α-cristobalite SiO<sub>2</sub>(101) with a single-silanol density of 4.9 nm⁻², band of the Si-O stretch of OH bonded to Si (2 modes per cell) at the reacting site after the step Hf-O-H* + GaMe3 → Hf-O-GaMe2* + CH4 (earlier: HfCl4 binds at O-H and loses Cl as HCl, then H2O replaces the grafted group's Cl with OH, releasing HCl (three times)), 1.6 nm² cell by PBEsol (remark: not checked against measurements; the product may have lower forms; rough, from few k-points) => sum of the two in-plane components of the infrared intensity per cell 170 km/mol